DFT results

Calculations on the (0 1 0) facet of ZrP2 (Pnma) (3.5 Å thick film) with PBEsol yield a surface energy of 1.32 J m⁻².
Calculations on the (001) surface of RuRh (C2/m) (8.2 Å film) with r2SCAN yield a surface energy of 2.75 J m⁻².
Calculations on the (1 0 0) facet of ferroelectric orthorhombic HfO2 (10.4 Å thick film) with PW91 (remark: doubtful: it includes the strain energy of another functional's geometry) yield a surface energy of 1.28 J m⁻².
Calculations on the (1 0 1) facet of Bi2O2Se (I4/mmm) (11.2 Å thick film) with LAK (remark: doubtful: it includes the strain energy of another functional's geometry) yield a surface energy of 0.41 J m⁻².
Calculations on the (101) surface of β-Cu2HgI4 (I-42m) (5.6 Å film) with SevenNet-0 (machine-learned potential) yield a surface energy of 0.07 J m⁻².
With PBE, we obtain for the (0 0 1) facet of Te (Pm-3m) (9.6 Å thick film) a surface energy of 0.14 J m⁻².
With PBE, we obtain for the (110) surface of TaW (Pm-3m) (6.9 Å film) a surface energy of 2.95 J m⁻².
Calculations on the (1 1 0) facet of tetragonal zircon VBiO4 (I41/amd) (5.2 Å thick film) with PBEsol yield a surface energy of 0.46 J m⁻².
With r2SCAN, we obtain for the (1 1 0) facet of ZnSe (11.9 Å thick film) a surface energy of 0.42 J m⁻². As measured, the (110) surface of ZnSe (F-43m) has a surface energy of 0.6 J/m² ((110) face, fracture energy, fracture experiments).
Calculations on the (1 0 0) facet of epsilon-Sn2Au (10.4 Å thick film) with SevenNet-l3i5 (machine-learned potential) yield a surface energy of 0.31 J m⁻².
Calculations on the (0 1 0) facet of Pd2GeSi (P21/m) (3.5 Å thick film) with PBEsol yield a surface energy of 1.29 J m⁻².
Calculations on the (0001) facet of Ru (12.7 Å thick film) with LDA (VWN) (remark: doubtful: it includes the strain energy of another functional's geometry) yield a surface energy of 3.17 J m⁻².
Calculations on the (1 0 0) facet of GaIn2Sb3 (Imm2) (9.0 Å thick film) with r2SCAN yield a surface energy of 0.46 J m⁻².
With PET-OMat-S (machine-learned potential), we obtain for the (1 1 1) facet of fluorite-type CoSi2 (Fm-3m) (15.5 Å thick film) a surface energy of 1.28 J m⁻².
Calculations on the (0 1 0) facet of CdKCl3 (Pnma) (4.1 Å thick film) with PET-OMAD-S (machine-learned potential) yield a surface energy of 0.13 J m⁻².
With PBEsol, we obtain for the (0 0 1) facet of anti-rutile Ti2N (7.5 Å thick film) a surface energy of 3.01 J m⁻².